According to HISS, C on Si's site with added H near the interface of Si3N4 on Si(001) (3.8 Å into the Si from interface 1) (remark: one site in one model; shallow levels aren't counted) has a stable charge across the gap of Si of 1 e. According to HISS, a regular Si atom (as a self-trapping site) near the interface of SiO2 on Si(001) (model 4) (1.9 Å into the amorphous SiO2 from interface 1, at a site bonded to 4 O) (remark: one site in one model; shallow levels aren't counted) has a stable charge across the gap of Si of 0.00 e. According to r²SCAN, C-for-Si substitution near the Si$_{4}$O$_{5}$N$_{2}$/Si(001) interface (interface 2, depth 1.5 Å into a-Si$_{4}$O$_{5}$N$_{2}$, CN(N) = 1, CN(O) = 3) (remark: one site in one model; shallow levels aren't counted) has a stable charge across the gap of Si of 0.00 e. According to TASK, P on Si's site near the interface of HfSiO4 on Si(001) (3.2 Å into the Si from interface 1, the upper (001) face of Si against HfSiO4) (remark: one site in one model; shallow levels aren't counted) has a stable charge across the gap of Si of 1 e.